Calculated properties

Sr2AuCu (Amm2) was studied in DFT-LDA, where its DOS within ~0.2 eV of E_F equals 0.549 states/eV per atom and its average electron speed at the Fermi level equals 5.091 10⁵ m/s.
Be2Zn3SSe4 (R3m) was studied in OFR2, where its E_f equals -0.80 eV per atom.